clean W(110), surface W atom (bonded to 10 W, and to Sn of the adsorbate; level with the adsorbate-free surface's top heavy atom; one of 2 alike) beside reacted SnCl4 (split into Sn (on W) and 4 × Cl (on W)), θ = 0.88 nm⁻²
functional: r2SCAN+rVV10
remark: other products may be lower
shortest bond length W-W: 2.65 Å
longest bond length W-W: 3.27 Å
bond length W-Sn (to the adsorbate): 2.73 Å